## tetragonal GeSiO$_{4}$ (110) [I4$_{1}$md], d$_{slab}$ = 8.6 Å
HSE06@PBE results
electron affinity: 5.10 eV

## BiSbS$_{3}$, freestanding sheet
HSEsol results
electron affinity: 5.08 eV

## Pb3C2Ge [P3m1], (11-20) surface, 4.0 Å film
DFT-PBE results
electron affinity: 4.14 eV

## cubic SrF$_{2}$ (110), d$_{slab}$ = 16.3 Å
HSE06@PBE results
electron affinity: 0.79 eV

## α-cristobalite SiO$_{2}$ (001) [P4$_{1}$2$_{1}$2], d$_{slab}$ = 7.0 Å
DFT-PBEsol results
electron affinity: 4.57 eV
measured: SiO2 (amorphous): electron affinity = 0.9 eV (300 K, approximate)

## rhombohedral HgZnS$_{2}$ (11-20) [R3m], d$_{slab}$ = 4.0 Å
HSE06@PBE results
electron affinity: 3.75 eV

## KYF$_{4}$, (11-20)-oriented slab, film thickness ~8 Å, plane indexed on the ordered lattice, Na replacing the outermost K atoms
HSE06@PBE results
electron affinity: 1.22 eV

## ferroelectric NaNO$_{2}$ (010), d$_{slab}$ = 11.0 Å
DFT-PBE results
electron affinity: 4.28 eV

## TaVO5 [P21/m], (010) surface, 3.7 Å film
r²SCANh results
electron affinity: 4.63 eV

## tetragonal ZrO$_{2}$ (100) [P4$_{2}$/nmc], d$_{slab}$ = 3.6 Å
HSE06@PBE results
electron affinity: 1.86 eV
measured: ZrO2 (phase not stated): electron affinity = 2.4 eV

## orthorhombic Mg$_{2}$ZnO$_{3}$ (001) [Immm], d$_{slab}$ = 9.1 Å
WC results
electron affinity: 2.75 eV

## cubic diamond (C), (110) face, H-terminated 11.4 Å slab
DFT-PBE results
electron affinity: 1.00 eV

## orthorhombic LiBC$_{5}$ (010) [Amm2], d$_{slab}$ = 7.6 Å
PBEsol+D3(BJ) results
electron affinity: 4.48 eV

## trigonal InAl$_{2}$N$_{3}$ (11-20) [P3m1], d$_{slab}$ = 6.5 Å
DFT-PBE results
electron affinity: 4.11 eV

## rhombohedral Al$_{2}$PAs (11-20) [R3m], d$_{slab}$ = 7.9 Å
HSE03 results
electron affinity: 4.12 eV

## B3Al2As5 [C2], (100) surface, 4.1 Å film
DFT-r2SCAN results
electron affinity: 4.26 eV

## monoclinic Ga$_{2}$Al$_{3}$As$_{5}$ (11-20) [Cm], d$_{slab}$ = 6.0 Å
DFT (LDA) results
electron affinity: 4.97 eV

## rhombohedral InAlS$_{3}$ (11-20) [R3c], d$_{slab}$ = 12.7 Å
HSE06+D3(BJ) results
electron affinity: 4.58 eV

## monoclinic Sn$_{3}$S$_{4}$Se$_{2}$ [C2/m], freestanding sheet, 2 layers thick
r²SCAN+D3(BJ) results
electron affinity: 5.22 eV

## Al₄TeSeS₂, neutral point defect Va_{S} (site 2 of 2) in a sheet, supercell of 32 atoms
DFT-r2SCAN results
remark: doubtful
electron affinity: 4.29 eV

## ZrSiC2 [P63mc], (10-10) surface, 14.2 Å film
DFT-PBEsol results
electron affinity: 3.00 eV

## Bi2Sb4Se6Te3, sheet
DFT-PBEsol results
electron affinity: 4.73 eV

## monoclinic BiSbSTe$_{2}$ (010) [C2/m], d$_{slab}$ = 6.3 Å
DFT (LDA) results
electron affinity: 4.79 eV

## monoclinic HfZrS$_{4}$ (010) [P2$_{1}$/c], d$_{slab}$ = 12.5 Å
DFT-PBE results
electron affinity: 5.44 eV